1. Y4Ag2InGa (space group R-3m), (11-20) surface, 10.2 Å film: r²SCAN+D3(BJ)-ATM surface energy γ 1.22 J m-2
2. InPd₂Th₂ (space group P4/mbm, No. 127): DFT-PBEsol incompressibility 113 GPa